[RPBE//r2SCAN+rVV10] Si(100)-(2×1), with one H on each dimer atom, etch step (*Si)2(*SiH)SiH + HCl(g) → (*Si)(*SiH)SiHCl + *SiH (HCl breaking the Si-Si back bond; doped with P; P in place of a subsurface Si, two bonds from the site), 1.18 nm² cell (remark: not checked against measurements; a state is metallic, and so sensitive to the k-mesh): reactant adsorption energy (negative if bound) = 0.15 eV, reaction energy ΔE at the best site identified (product minus isolated reactants) = 0.25 eV
[r2SCAN+rVV10] SiO2(101) (α-cristobalite, 4.9 single silanols/nm²), reaction O-AlMeCl* + H2O → O-AlMe(OH)* + HCl (co-reactant's ligand exchange; following O-H* + AlMe2Cl → O-AlMeCl* + CH4; the grafted Al is bonded to one O and one OH of the surface), slab area 1.63 nm² per cell (remark: not checked against measurements): reaction energy from separated reactants to separated products = 0.14 eV, energy of reaction with all products still adsorbed, relative to the isolated reactants = -0.16 eV, energy cost of releasing the product molecule from the surface into the gas phase = 0.30 eV
[DFT-r2SCAN] amorphous ternary oxide containing indium and gallium in a mole ratio of 2 to 1, O atom (bonded to 4 In; 3.93 Å from the defect) at interstitial H (charge -1; as a hydroxyl; nearest metals Ga at 2.6 Å, In at 2.7 Å, In at 2.7 Å, In at 2.8 Å and Ga at 3.0 Å) (remark: not checked against measurements; a learned potential made the glass; it may ionize in a larger cell; metals trap two of the electrons, and in HSE06 such forms are almost never as stable as charge +1; without the cell's charged background, about 0.2 eV higher per unit of positive charge; with the core hole its sign may differ): initial-state O 1s core-level binding energy shift relative to the O average in the defect-free film = 0.36 eV, initial-state contribution to the O 1s binding energy shift, referenced to the same atom with no defect present = -0.10 eV
[DD-RSH-CAM] stibnite Sb2S3, substitutional Zr impurity at the Sb site, 4c site, 5-fold coordinated by sulfur, average site–S distance 2.70 Å (remark: a lower state may be missing; less sure for a partly filled d or f shell; this method missed its lab check): transition level ε(1-/1+) measured from the VBM = 1.41 eV, transition level ε(1-/1+) measured down from the CBM = 0.40 eV